[r2SCAN] calcium digermanide (#164): resistivity–mean free path product along the worst axis = 102 ×10⁻¹⁶ Ω m²
[r2SCAN] HgB12H12 (#15): hole effective mass along [010] = 0.74 mₑ, hole effective mass at 2° from the a axis = 2.4 mₑ, m_h at 2° to the (001) plane normal = 49 mₑ